Computed values

DD-RSH-CAM gives Sn$_{\mathrm{Se}}$ in rock-salt lead(II) selenide a Sn–Se nearest-neighbour bond length for charge +4 of 2.70 Å, a Sn dopant offset from the lattice site at q = +4 of 2.14 Å, a Sn–Pb nearest-neighbour bond length for charge -2 of 3.01 Å and a Sn dopant offset from the lattice site at q = -2 of 0.00 Å.